Computed values

## amorphous oxide of In and Ga in the atomic ratio 2:1, O atom (neighbours Ga at 1.85 Å (which has 4 O), In at 2.08 Å (5 O), In at 2.31 Å (5 O); 2.19 Å from the defect) at an O vacancy (charge +2; the missing O was bonded to 2 In and 2 Ga; nearest metals In at 2.1 Å, Ga at 2.2 Å, In at 2.2 Å, Ga at 2.5 Å and Ga at 3.7 Å)
LAK with a full core hole on r²SCAN geometries results
remark: such values missed their lab check; a learned potential made the glass
oxygen K-edge absorption threshold shift ΔE relative to the same atom in the absence of the defect: -0.91 eV
O K-edge NEXAFS centroid shift referenced to the same atom without the defect: -0.16 eV

## amorphous InGaZnO$_{4}$ cooled from the melt at 3 K/ps, O atom (neighbours Ga at 1.85 Å (which has 4 O), In at 2.06 Å (5 O), In at 2.26 Å (5 O); 3.21 Å from the defect) at an O vacancy (charge 0; the missing O was bonded to 3 In and 1 Zn; nearest metals Zn at 1.7 Å, In at 1.8 Å, In at 2.6 Å, In at 3.1 Å and In at 3.3 Å)
LAK with a full core hole on r²SCAN geometries results
remark: such values missed their lab check; a learned potential made the glass
oxygen K-edge absorption threshold shift ΔE relative to the same atom in the absence of the defect: -0.76 eV
O K-edge NEXAFS centroid shift referenced to the same atom without the defect: -0.06 eV

## amorphous oxide of In and Ga in the atomic ratio 1:5, O atom (of a hydroxyl; neighbours Ga at 1.86 Å (which has 4 O), Ga at 1.96 Å (5 O); H at 0.982 Å; 0.98 Å from the defect) at interstitial H (charge +1; as a hydroxyl; nearest metals Ga at 2.3 Å, Ga at 2.4 Å, Ga at 2.5 Å, Ga at 2.8 Å and Ga at 3.4 Å)
r²SCAN with half a core hole results
remark: such values missed their lab check; a learned potential made the glass; includes a lasting rearrangement of the glass
oxygen K-edge absorption threshold shift ΔE relative to the same atom in the absence of the defect: 1.29 eV
O K-edge NEXAFS centroid shift referenced to the same atom without the defect: 1.18 eV

## amorphous In-Zn oxide (In:Zn = 1:2), O atom (neighbours Zn at 1.99 Å (which has 4 O), Zn at 2.09 Å (4 O), In at 2.10 Å (5 O), In at 2.25 Å (6 O); 1.68 Å from the defect) at an O vacancy (charge +2; the missing O was bonded to 2 In and 2 Zn; nearest metals Zn at 1.9 Å, In at 1.9 Å, Zn at 2.0 Å, In at 2.5 Å and Zn at 3.0 Å)
LAK with a full core hole on r²SCAN geometries results
remark: such values missed their lab check; a learned potential made the glass
oxygen K-edge absorption threshold shift ΔE relative to the same atom in the absence of the defect: -0.76 eV
O K-edge NEXAFS centroid shift referenced to the same atom without the defect: -0.22 eV

## amorphous In-Ga oxide (In:Ga = 3:1), O atom (of a hydroxyl; neighbours Ga at 2.08 Å (which has 6 O), In at 2.14 Å (5 O), Ga at 2.16 Å (5 O); H at 0.992 Å; 0.99 Å from the defect) at interstitial H (charge +1; as a hydroxyl; nearest metals In at 2.6 Å, Ga at 2.6 Å, Ga at 2.7 Å, In at 2.9 Å and In at 2.9 Å)
r²SCAN with a full core hole results
remark: such values missed their lab check; a learned potential made the glass
oxygen K-edge absorption threshold shift ΔE relative to the same atom in the absence of the defect: 1.95 eV
O K-edge NEXAFS centroid shift referenced to the same atom without the defect: 0.82 eV

## amorphous oxide of In and Zn in the atomic ratio 1:5, O atom (neighbours Zn at 1.90 Å (which has 3 O), Zn at 1.98 Å (4 O), Zn at 2.02 Å (4 O), In at 2.44 Å (6 O); 2.45 Å from the defect) at an O vacancy (charge +2; the missing O was bonded to 4 Zn; nearest metals Zn at 2.0 Å, Zn at 2.1 Å, Zn at 2.3 Å, Zn at 2.5 Å and Zn at 3.3 Å)
r²SCAN with a full core hole results
remark: such values missed their lab check; a learned potential made the glass; includes a lasting rearrangement of the glass
oxygen K-edge absorption threshold shift ΔE relative to the same atom in the absence of the defect: -0.40 eV
O K-edge NEXAFS centroid shift referenced to the same atom without the defect: 0.25 eV

## amorphous oxide of In and Zn in the atomic ratio 5:1, O atom (neighbours Zn at 1.88 Å (which has 4 O), In at 2.02 Å (5 O), In at 2.08 Å (6 O); 3.49 Å from the defect) at an O vacancy (charge +2; the missing O was bonded to 4 In; nearest metals In at 2.3 Å, In at 2.7 Å, In at 2.7 Å, In at 2.9 Å and In at 3.5 Å)
LAK with a full core hole on r²SCAN geometries results
remark: such values missed their lab check; a learned potential made the glass; includes a lasting rearrangement of the glass
oxygen K-edge absorption threshold shift ΔE relative to the same atom in the absence of the defect: -0.16 eV
O K-edge NEXAFS centroid shift referenced to the same atom without the defect: 0.04 eV

## amorphous In-Ga-Zn oxide (In:Ga:Zn = 2:1:3), O atom (neighbours Zn at 1.92 Å (which has 4 O), Zn at 2.02 Å (4 O), In at 2.16 Å (5 O), Zn at 2.16 Å (4 O); 2.25 Å from the defect) at an O vacancy (charge 0; the missing O was bonded to 3 In and 1 Zn; nearest metals In at 1.9 Å, Zn at 2.3 Å, In at 2.4 Å, In at 2.5 Å and Zn at 2.8 Å)
r²SCAN with a full core hole results
remark: such values missed their lab check; a learned potential made the glass; it may ionize in a larger cell
oxygen K-edge absorption threshold shift ΔE relative to the same atom in the absence of the defect: -0.16 eV
O K-edge NEXAFS centroid shift referenced to the same atom without the defect: -0.46 eV

## In-Ga-Zn oxide (amorphous, 2:3:1 metal atomic ratio), O atom (of a hydroxyl; neighbours Zn at 2.08 Å (which has 5 O), In at 2.23 Å (6 O), In at 2.28 Å (7 O); H at 0.973 Å; 0.97 Å from the defect) at interstitial H (charge +1; as a hydroxyl; nearest metals Zn at 2.5 Å, In at 2.7 Å, Zn at 2.7 Å, In at 2.8 Å and Ga at 3.1 Å)
r²SCAN with half a core hole results
remark: such values missed their lab check; a learned potential made the glass; includes a lasting rearrangement of the glass
oxygen K-edge absorption threshold shift ΔE relative to the same atom in the absence of the defect: 1.83 eV
O K-edge NEXAFS centroid shift referenced to the same atom without the defect: 1.27 eV

## amorphous oxide of In and Ga in the atomic ratio 1:2, O atom (of a hydroxyl; neighbours Ga at 1.92 Å (which has 5 O), In at 2.10 Å (5 O); H at 0.971 Å; 0.97 Å from the defect) at interstitial H (charge +1; as a hydroxyl; nearest metals Ga at 2.4 Å, In at 2.6 Å, Ga at 3.1 Å, Ga at 3.2 Å and In at 3.2 Å)
r²SCAN with a full core hole results
remark: such values missed their lab check; a learned potential made the glass; includes a lasting rearrangement of the glass
oxygen K-edge absorption threshold shift ΔE relative to the same atom in the absence of the defect: 2.80 eV
O K-edge NEXAFS centroid shift referenced to the same atom without the defect: 1.17 eV

## amorphous oxide of Ga and Zn in the atomic ratio 5:1, O atom (of a hydroxyl; neighbours Zn at 1.98 Å (which has 5 O), Ga at 2.11 Å (5 O), Ga at 2.18 Å (5 O); H at 0.969 Å; 0.97 Å from the defect) at interstitial H (charge +1; as a hydroxyl; nearest metals Ga at 2.4 Å, Zn at 2.4 Å, Ga at 2.6 Å, Ga at 3.1 Å and Ga at 3.2 Å)
r²SCAN with a full core hole results
remark: such values missed their lab check; a learned potential made the glass
oxygen K-edge absorption threshold shift ΔE relative to the same atom in the absence of the defect: 1.70 eV
O K-edge NEXAFS centroid shift referenced to the same atom without the defect: 0.34 eV

## amorphous oxide of Ga and Zn in the atomic ratio 1:2, O atom (of a hydroxyl; neighbours Ga at 1.88 Å (which has 4 O), Zn at 1.99 Å (4 O); H at 0.989 Å; 0.99 Å from the defect) at interstitial H (charge +1; as a hydroxyl; nearest metals Ga at 2.4 Å, Zn at 2.4 Å, Zn at 2.4 Å, Zn at 2.7 Å and Zn at 2.9 Å)
LAK with a full core hole on r²SCAN geometries results
remark: such values missed their lab check; a learned potential made the glass; includes a lasting rearrangement of the glass
oxygen K-edge absorption threshold shift ΔE relative to the same atom in the absence of the defect: 1.89 eV
O K-edge NEXAFS centroid shift referenced to the same atom without the defect: 1.03 eV

## amorphous oxide of In and Zn in the atomic ratio 2:1, O atom (neighbours Zn at 2.04 Å (which has 4 O), In at 2.17 Å (5 O), In at 2.18 Å (5 O), In at 2.50 Å (5 O); 2.21 Å from the defect) at an O vacancy (charge +2; the missing O was bonded to 3 In and 1 Zn; nearest metals Zn at 2.1 Å, In at 2.4 Å, In at 2.5 Å, In at 3.0 Å and Zn at 3.7 Å)
LAK with a full core hole on r²SCAN geometries results
remark: such values missed their lab check; a learned potential made the glass; includes a lasting rearrangement of the glass
oxygen K-edge absorption threshold shift ΔE relative to the same atom in the absence of the defect: -0.06 eV
O K-edge NEXAFS centroid shift referenced to the same atom without the defect: -0.13 eV

## In-Ga-Zn oxide (amorphous, 2:1:2 metal atomic ratio), O atom (of a hydroxyl; neighbours Ga at 1.96 Å (which has 5 O), In at 2.26 Å (6 O), In at 2.26 Å (6 O); H at 1.004 Å; 1.0 Å from the defect) at interstitial H (charge +1; as a hydroxyl; nearest metals Ga at 2.5 Å, Ga at 2.5 Å, Zn at 2.6 Å, In at 2.7 Å and In at 2.7 Å)
r²SCAN with a full core hole results
remark: such values missed their lab check; a learned potential made the glass; includes a lasting rearrangement of the glass
oxygen K-edge absorption threshold shift ΔE relative to the same atom in the absence of the defect: 2.19 eV
O K-edge NEXAFS centroid shift referenced to the same atom without the defect: 1.18 eV

## In-Ga-Zn oxide (amorphous, 2:1:1 metal atomic ratio), O atom (neighbours Zn at 2.05 Å (which has 4 O), In at 2.15 Å (6 O), In at 2.17 Å (6 O), In at 2.20 Å (3 O); 3.39 Å from the defect) at an O vacancy (charge 0; the missing O was bonded to 1 In and 2 Ga; nearest metals In at 1.5 Å, Ga at 1.7 Å, Ga at 2.8 Å, Zn at 3.2 Å and Zn at 3.3 Å)
r²SCAN with a full core hole results
remark: such values missed their lab check; a learned potential made the glass
oxygen K-edge absorption threshold shift ΔE relative to the same atom in the absence of the defect: -0.01 eV
O K-edge NEXAFS centroid shift referenced to the same atom without the defect: -0.19 eV

## In-Ga-Zn oxide (amorphous, 5:1:6 metal atomic ratio), O atom (of a hydroxyl; neighbours Zn at 2.04 Å (which has 4 O), Zn at 2.22 Å (5 O), In at 2.52 Å (6 O); H at 0.970 Å; 0.97 Å from the defect) at interstitial H (charge +1; as a hydroxyl; nearest metals Zn at 2.4 Å, Ga at 2.6 Å, Zn at 2.6 Å, Zn at 2.7 Å and In at 2.8 Å)
LAK with a full core hole on r²SCAN geometries results
remark: such values missed their lab check; a learned potential made the glass
oxygen K-edge absorption threshold shift ΔE relative to the same atom in the absence of the defect: 1.79 eV
O K-edge NEXAFS centroid shift referenced to the same atom without the defect: 0.69 eV